Calculated properties

The (100) surface of BaScAu (space group P4/nmm) (12.0 Å film) was studied in HSE03+SOC, where its theoretical energy gap equals 0.00 eV.
Within HISS+SOC, Rh2In2Sn(100) surface (space group P4/mbm) (7.1 Å film) (remark: doubtful: it includes the strain energy of another functional's geometry) is found to have a surface energy of 1.40 J m-2.
HfPdBi (space group P-62m) was studied in r²SCAN, where its V/N equals 20.8 Å^3/atom.
Within HSE, a (110)-oriented film of La3AuZn2 (about 8 Å thick, with Ag for the outermost Au) is found to have a work function φ of 3.08 eV.
Within HSEsol, BaPt2As2(100) surface (space group I4/mmm) (4.5 Å film) is found to have a theoretical energy gap of 0.00 eV.
Ba5Sb2O2 (space group C2/m) was studied in HSE, where its density ρ equals 5.189 g/cc, its mean distance to the closest neighbouring atom equals 2.744 Å, its unit-cell parameter a equals 14.33 Å, its lattice constant b equals 5.596 Å, its c-axis lattice parameter equals 8.029 Å and its conventional unit cell angle β equals 107.0 °.
Within r²SCAN, Ta3Pd(010) surface (space group Cmmm) (11.0 Å film) is found to have a mean density of states in a window of roughly ±0.2 eV centred on EF of 0.932 states/eV per atom.
Within BEEF-vdW, BaCuCrTe3 (space group P21/m) is found to have a maximum atom-resolved spin moment of 3.176 μ_B.
Li4ScIn3Te8 (space group C2/m) was studied in HSE, where its theoretical energy gap equals 0.51 eV.
CsHg2GaTe4 (space group I222) was studied in rMS-RPBEl (remark: doubtful: it includes the strain energy of another functional's geometry), where its formation energy per atom equals -0.49 eV atom⁻¹.
The (10-10) surface of Au5Al (space group P-62m) (12.9 Å film) was studied in EAM (force field), where its surface energy equals 1.16 J m-2.
A neutral missing Se atom (VSe) (site 4 of 4) in TaPt3S4Se4 (space group P3m1) (36-atom cell) was studied in TM, where its mean density of states in a window of roughly ±0.4 eV centred on EF equals 0.313 states/eV per atom.